At the r2SCAN+U level, Ti5O9 (P1) shows an elastic constant (C45) of -10.2 GPa, an elastic constant (C46) of 12.3 GPa and an elastic constant (C56) of 5.9 GPa. At the r2SCAN+U level, La2CoHfO6 (P21/c) shows a field gradient Vzz (La) of -12.2 ×10²¹ V/m², a field gradient's asymmetry (La) of 0.18, a quadrupole coupling size (La) of 60.7 MHz, a highest NQR line (La) of 13.0 MHz, a field gradient Vzz (Co) of 9.94 ×10²¹ V/m² and a field gradient's asymmetry (Co) of 0.44. According to r2SCAN, Mo2Ga2C (P63/mmc) has a colour CIELAB (L*) of 78, a colour CIELAB (a*) of 0.00, a colour CIELAB (b*) of 1 and a colour CIELAB (C*) of 2. At the r2SCAN level, Mg2IrGa (P63/mmc) shows a permittivity at 633 nm (ε1) of 1.2 and a permittivity at 633 nm (ε2) of 14.